Computed values

- Ru/Co(0001) (single adatom, 3% biaxial compression): RPBE closest Co separation at the diffusion saddle point (lowest-barrier hop) 2.32 Å, zTS − z_top(clean) for the lowest-barrier hop 1.87 Å, Bader charge at the transition state of the lowest-barrier hop -0.07 e, magnitude of the adatom's Hirshfeld magnetic moment (spin only) at the easiest hop's transition state 2.12 Bohr magnetons